DFT results

| Formula | Case | Theory | Closest-contact distance between adsorbate H and surface H atoms not bonded to each other [Å] |
|---|---|---|---|
| SiMe3F adsorbed on Si(100)-(2×1), with one H on each dimer atom | molecular adsorption, coverage 0.85 nm⁻² | r2SCAN+rVV10 | 2.29 |